Computed values

HSE06 run on calcium chromium fluoride CaCrF5 [C2/c, #15] finished: mean distance from Cr to its 6 nearest neighbours = 1.914 Å
r²SCAN run on titanium chromium copper telluride Ti2Cr2CuTe8 [Imm2, #44] finished: mean distance from Cr to its 6 nearest neighbours = 2.752 Å